Simulation summary

DFT (r2SCAN) gives cubic Ta2MoCo (Fm-3m) a nearest-neighbour Ta–Co distance of 2.73 Å and a nearest-neighbour Ta–Mo distance of 2.73 Å.
DFT (r2SCAN) gives triclinic K4Eu2UGe4O16 (P-1) a nearest-neighbour Ge–O distance of 1.73 Å, a nearest-neighbour U–O distance of 1.87 Å, a nearest-neighbour Eu–O distance of 2.25 Å and a nearest-neighbour K–O distance of 2.74 Å.
r²SCAN+rVV10 gives monoclinic Ca3GdSb3 (Cc) a nearest-neighbour Gd–Sb distance of 3.09 Å and a nearest-neighbour Ca–Sb distance of 3.13 Å.
r²SCAN+U gives tetragonal CsBaUO4 (I4mm) a nearest-neighbour U–O distance of 2.04 Å, a nearest-neighbour Cs–O distance of 2.80 Å and a nearest-neighbour Ba–O distance of 2.86 Å.
r²SCAN+U predicts that CaMoF6 (C2/m) has a nearest-neighbour Mo–F distance of 1.94 Å and a nearest-neighbour Ca–F distance of 2.21 Å.
DFT (r2SCAN) gives rhombohedral Cs4La3PuO8 (R-3m) a nearest-neighbour Pu–O distance of 2.42 Å, a nearest-neighbour La–O distance of 2.46 Å and a nearest-neighbour Cs–O distance of 3.12 Å.
DFT (r2SCAN) gives tetragonal LaNiIrGe2 (P4/nmm) a nearest-neighbour Ni–Ge distance of 2.42 Å, a nearest-neighbour Ir–Ge distance of 2.50 Å and a nearest-neighbour La–Ge distance of 3.19 Å.
DFT (r2SCAN) predicts that Hf3MnRu4 (P4/mmm) has a nearest-neighbour Mn–Ru distance of 2.70 Å and a nearest-neighbour Hf–Ru distance of 2.74 Å.
DFT (r2SCAN) gives orthorhombic KCuTeS3 (Cmcm) a nearest-neighbour Cu–S distance of 2.33 Å, a nearest-neighbour Te–S distance of 2.68 Å and a nearest-neighbour K–S distance of 3.19 Å.
r²SCAN+U predicts that monoclinic K2UI4Br2 (C2/m) has a nearest-neighbour U–Br distance of 2.77 Å, a nearest-neighbour U–I distance of 3.03 Å and a nearest-neighbour K–Br distance of 3.33 Å.
DFT (r2SCAN) predicts that HfTaFeCo (F-43m) has a nearest-neighbour Hf–Co distance of 2.69 Å, a nearest-neighbour Hf–Fe distance of 2.69 Å and a nearest-neighbour Ta–Fe distance of 2.69 Å.
r²SCAN+rVV10 gives rhombohedral Lu2CBr2 (R-3m) a nearest-neighbour Lu–C distance of 2.46 Å and a nearest-neighbour Lu–Br distance of 2.83 Å.
DFT (r2SCAN) predicts that tetragonal AgAu14Sn (P4/mmm) has a nearest-neighbour Au–Au distance of 2.90 Å, a nearest-neighbour Ag–Au distance of 2.93 Å and a nearest-neighbour Au–Sn distance of 2.93 Å.
DFT (r2SCAN) gives monoclinic Rb4As2O7 (C2) a nearest-neighbour As–O distance of 1.67 Å and a nearest-neighbour Rb–O distance of 2.73 Å.
r²SCAN+rVV10 predicts that orthorhombic Sb2Te2S (Pnma) has a nearest-neighbour Sb–S distance of 2.46 Å and a nearest-neighbour Sb–Te distance of 2.86 Å.
r²SCAN+rVV10 gives triclinic C26H32N4NiO4P2S4 (P-1) a nearest-neighbour N–H distance of 1.01 Å, a nearest-neighbour H–C distance of 1.08 Å, a nearest-neighbour N–C distance of 1.34 Å, a nearest-neighbour C–O distance of 1.36 Å, a nearest-neighbour C–C distance of 1.37 Å and a nearest-neighbour P–O distance of 1.61 Å.